Compound	Symmetry	Case	Functional	Remark	Result
iridium (Ir)	Fm3̄m, cubic	under [111] uniaxial tensile stress	PBEsol	past the first instability in r2SCAN	true tensile stress (at 10% tensile strain) 45.6 GPa; true tensile stress (at 12.5% tensile strain) 49.8 GPa; true tensile stress (at 15% tensile strain) 51.6 GPa; true tensile stress (at 17.5% tensile strain) 52.1 GPa; true tensile stress (at 20% tensile strain) 51.6 GPa; true tensile stress (at 22.5% tensile strain) 50.1 GPa
copper (Cu)	Fm3̄m, cubic	under [111] uniaxial tensile stress	r2SCAN	past the first instability in r2SCAN	true tensile stress (at 12.5% tensile strain) 20.1 GPa; true tensile stress (at 15% tensile strain) 22.0 GPa; true tensile stress (at 17.5% tensile strain) 23.1 GPa; true tensile stress (at 18.1% tensile strain) 23.3 GPa; true tensile stress (at 18.8% tensile strain) 23.5 GPa; true tensile stress (at 20% tensile strain) 23.8 GPa
Ta	Im-3m	in tension along [100], other stresses relaxed	r2SCAN	-	true tensile stress (at 1% tensile strain) 1.37 GPa; true tensile stress (at 2.5% tensile strain) 3.46 GPa; true tensile stress (at 5% tensile strain) 6.77 GPa; true tensile stress (at 7.5% tensile strain) 9.11 GPa; true tensile stress (at 10% tensile strain) 11.1 GPa; true tensile stress (at 12.5% tensile strain) 12.6 GPa
ruthenium aluminide (RuAl)	Pm3̄m, cubic	under [110] uniaxial tensile stress	RPBE	-	true tensile stress (at 1% tensile strain) 2.63 GPa; true tensile stress (at 2.5% tensile strain) 6.38 GPa; true tensile stress (at 5% tensile strain) 12.0 GPa; true tensile stress (at 7.5% tensile strain) 16.9 GPa; true tensile stress (at 10% tensile strain) 21.1 GPa; true tensile stress (at 12.5% tensile strain) 24.7 GPa
aluminum nitride (AlN)	P6₃mc, hexagonal	hexagonal wurtzite, hydrostatic pressure held at 8 GPa, stretched along [21̄1̄0], other stresses kept at their hydrostatic values, stress and strain zeroed after pressurization	PBEsol	-	true tensile stress (at 1% tensile strain) 3.13 GPa; true tensile stress (at 2.5% tensile strain) 7.50 GPa; true tensile stress (at 5% tensile strain) 14.0 GPa; true tensile stress (at 7.5% tensile strain) 19.5 GPa; true tensile stress (at 10% tensile strain) 24.0 GPa; true tensile stress (at 12.5% tensile strain) 26.4 GPa
indium phosphide (InP)	F4̄3m, cubic	uniaxial deformation normal to the (100) planes, Poisson effect suppressed	RPBE	-	true tensile stress (at 36% tensile strain) 15.2 GPa; true tensile stress (at 39% tensile strain) 15.1 GPa; true tensile stress (at 42% tensile strain) 14.9 GPa; true tensile stress (at 45% tensile strain) 14.6 GPa
gallium arsenide (GaAs)	F4̄3m, cubic	ordered alloy with silicon at a site fraction x = 1/8 on the arsenic sublattice, F4̄3m Ga₈As₇Si cell, zero net charge, [111] tensile loading, transverse and shear stresses relaxed	RPBE	-	true tensile stress (at 1% tensile strain) 0.95 GPa; true tensile stress (at 2.5% tensile strain) 2.34 GPa; true tensile stress (at 5% tensile strain) 4.57 GPa; true tensile stress (at 7.5% tensile strain) 6.57 GPa; true tensile stress (at 10% tensile strain) 8.26 GPa; true tensile stress (at 12.5% tensile strain) 9.48 GPa
molybdenum disilicide (MoSi₂)	I4/mmm, tetragonal	C11b-type, uniaxial deformation normal to the (001) plane, zero transverse strain	RPBE	-	true tensile stress (at 1.2% tensile strain) 5.46 GPa; true tensile stress (at 3% tensile strain) 12.6 GPa; true tensile stress (at 6% tensile strain) 21.6 GPa; true tensile stress (at 9% tensile strain) 27.6 GPa
silicon carbide (SiC)	P6₃mc, hexagonal	4H, loaded perpendicular to the (101̄0) planes, transverse cell dimensions clamped	r2SCAN	-	true tensile stress (at 16.8% tensile strain) 52.2 GPa; true tensile stress (at 18% tensile strain) 51.7 GPa; true tensile stress (at 19.5% tensile strain) 50.4 GPa; true tensile stress (at 21% tensile strain) 45.0 GPa
Al₃Ru₂	I4/mmm, tetragonal	Os₂Al₃-type crystal, [001] tensile test, cell otherwise free to relax	RPBE	-	true tensile stress (at 15% tensile strain) 14.3 GPa; true tensile stress (at 17.5% tensile strain) 14.3 GPa; true tensile stress (at 18.8% tensile strain) 14.2 GPa; true tensile stress (at 20% tensile strain) 13.8 GPa
gallium nitride (GaN)	P6₃mc, hexagonal	ordered alloy with silicon at a site fraction x = 1/8 on the nitrogen sublattice, B4 parent lattice, cell formula Ga₈N₇Si, cell symmetry P3m1, total charge 0, tensile axis [0001], uniaxial stress conditions	r2SCAN	-	true tensile stress (at 1% tensile strain) 2.95 GPa; true tensile stress (at 2.5% tensile strain) 7.30 GPa; true tensile stress (at 5% tensile strain) 14.0 GPa; true tensile stress (at 7.5% tensile strain) 19.4 GPa; true tensile stress (at 8.8% tensile strain) 21.0 GPa; true tensile stress (at 9.6% tensile strain) 21.7 GPa
MoP	P-6m2	WC-type structure, in tension along [2-1-10], other stresses relaxed	RPBE	-	true tensile stress (at 15% tensile strain) 21.1 GPa; true tensile stress (at 17.5% tensile strain) 21.0 GPa; true tensile stress (at 20% tensile strain) 21.0 GPa; true tensile stress (at 22.5% tensile strain) 20.9 GPa; true tensile stress (at 25% tensile strain) 14.6 GPa
cobalt disilicide (CoSi₂)	Fm3̄m, cubic	fluorite-type structure, in uniaxial strain normal to (100), lateral lattice held	RPBE	-	true tensile stress (at 18% tensile strain) 22.7 GPa; true tensile stress (at 21% tensile strain) 24.6 GPa; true tensile stress (at 24% tensile strain) 26.0 GPa
molybdenum (Mo)	Im3̄m, cubic	pulled along [111] under a steady isostatic pressure of 8 GPa, otherwise free to deform, stress and strain zeroed after pressurization	r2SCAN	-	true tensile stress (at 15% tensile strain) 27.7 GPa; true tensile stress (at 17.5% tensile strain) 30.8 GPa; true tensile stress (at 20% tensile strain) 33.4 GPa; true tensile stress (at 22.5% tensile strain) 35.2 GPa; true tensile stress (at 25% tensile strain) 35.5 GPa; true tensile stress (at 27.5% tensile strain) 34.5 GPa
STO (SrTiO₃)	Pm3̄m, cubic	cubic perovskite structure, in tension along [100], other stresses relaxed	r2SCAN	in r2SCAN the structure is unstable, or nearly so, even before it's strained	true tensile stress (at 1% tensile strain) 2.86 GPa; true tensile stress (at 2.5% tensile strain) 6.66 GPa; true tensile stress (at 5% tensile strain) 11.8 GPa; true tensile stress (at 7.5% tensile strain) 15.8 GPa; true tensile stress (at 10% tensile strain) 18.8 GPa; true tensile stress (at 12.5% tensile strain) 21.1 GPa
silicon nitride (Si₃N₄)	P6₃/m, hexagonal	β-Si₃N₄ structure, uniaxial strain perpendicular to (101̄0), in-plane lattice parameters fixed	r2SCAN	-	true tensile stress (at 1.2% tensile strain) 5.24 GPa; true tensile stress (at 3% tensile strain) 12.9 GPa; true tensile stress (at 6% tensile strain) 24.8 GPa; true tensile stress (at 9% tensile strain) 35.6 GPa; true tensile stress (at 12% tensile strain) 44.9 GPa; true tensile stress (at 15% tensile strain) 52.4 GPa